DFT results

1. Ga4MgY5 [#123]: r²SCAN nearest-neighbour bond length d(Y–Ga) 3.06 angstrom, nearest-neighbour bond length d(Y–Mg) 3.26 angstrom